Computed values

We ran transition-state theory on RPBE//r²SCAN+rVV10 on the reaction H* + H* → H2(g) (recombinative desorption) at two bonded surface atoms (Ga-H and P-H) on otherwise clean In0.5Ga0.5P(110) (1.36 nm² cell) (remark: r2SCAN+rVV10 missed its lab check on barriers; a higher saddle may lie on the way; one random arrangement of the alloy) and found that its decadic logarithm of the kinetic constant for passing over the barrier, k in s⁻¹, at 400 °C is 2.4, its decadic logarithm of the kinetic constant for passing over the barrier, k in s⁻¹, at 550 °C is 4.4 and its decadic logarithm of the kinetic constant for passing over the barrier, k in s⁻¹, at 700 °C is 5.8.

We ran ωB97M-V//r²SCAN+rVV10 on the reaction O-H* + Ru(cymene)(chd) → O-Ru(chd)(cymene·H)* (Ru(cymene)(chd) = (1,3-cyclohexadiene)(p-cymene)ruthenium) at a full inhibitor layer of (dimethylamino)trimethylsilane (bound by SiMe3(NMe2) + H* → SiC3H9* + C2H7N; 0.7 per nm²) on SiOCH model surface of methylated a-SiO2 (2.8 Si-CH3/nm², 1.4 OH/nm²) (slab cell with a surface area of 1.45 nm²) (remark: not checked against measurements; an unconfirmed saddle; one patch of a glass that a learned potential made; the slab may have a lower form) and found that its transition-state energy referenced to the reactants at infinite separation is 1.70 eV, its reaction barrier from the adsorbed state is 2.64 eV and its inhibitor-induced shift in transition-state energy (inhibited minus uninhibited surface, each at its best site) is 0.67 eV.

We ran a collision-limit estimate on r²SCAN-D4//PBE0-D3(BJ) on the gas-phase reaction W(CO)5(thf) → W(CO)5 + THF (thf: tetrahydrofuran) (remark: not checked against measurements) and found that its common logarithm of an upper bound on the high-pressure-limit rate constant in s⁻¹ at 200 °C is 5.2, its common logarithm of an upper bound on the high-pressure-limit rate constant in s⁻¹ at 300 °C is 7.5 and its common logarithm of an upper bound on the high-pressure-limit rate constant in s⁻¹ at 400 °C is 9.2.

We ran r2SCAN meta-GGA on an O atom (bonded to 2 In and 1 Ga; 2.75 Å from the defect) at an O vacancy holding one H (charge -1; as H on metal; the missing O was bonded to 2 In and 1 Ga; nearest metals In at 1.8 Å, In at 2.2 Å, Ga at 2.9 Å, Ga at 3.2 Å and Ga at 3.2 Å) in In-Ga-O in the amorphous phase (In:Ga at. ratio 2:1) (remark: not checked against measurements; a learned potential made the glass; it may ionize in a larger cell; metals trap two of the electrons, and in HSE06 such forms are almost never as stable as charge +1; without the cell's charged background, about 0.2 eV higher per unit of positive charge; with the core hole its sign may differ) and found that its initial-state contribution to the O 1s binding energy shift from the average over O atoms in the defect-free film is -0.12 eV and its O 1s BE shift (initial state only, same atom, defective minus pristine) is 0.24 eV.